Simulation summary

InGa2P2As [Cm], on the lattice of InGa2P2Sb | SCAN+rVV10 | theoretical bandgap 0.7 eV
NiAuSn [I4/mmm], +0.75% uniaxial strain along [100] | LDA (VWN) | theoretical bandgap 0.0 eV